DFT results

| Formula | Space group | System | Theory | Frequency of the lowest Γ-point optical mode (negative values denote imaginary frequencies) [cm⁻¹] |
|---|---|---|---|---|
| MnCo2Ni | P4mm, no. 99 | - | PET-OMat-S (machine-learned potential) | 145.0 |
| t-Te | - | +1% uniaxial strain parallel to [1-100] | PBE+D3(BJ) | 80.51 |
| Ag2PbAsI | P3m1, no. 156 | +1.5% biaxial strain in (0001), no Poisson relaxation | PBEsol | 20.35 |
| ScPdSn | F-43m, no. 216 | - | PBEsol | 154.4 |
| TaNbW2S4Se4 | P-6m2, no. 187 | +1.6% biaxial strain in (0001), no Poisson relaxation | PBE+D3(BJ) | 14.14 |
| NaYAsBr | R3m, no. 160 | external pressure of 4 GPa | PET-OMAD-S (machine-learned potential) | 98.29 |
| HgZn3S4 | Pm, no. 6 | - | r2SCAN | 31.02 |
| Bi3Sb | R3m, no. 160 | under biaxial strain of +1.5% in the (0001) plane | PBEsol+D3(BJ) | 56.10 |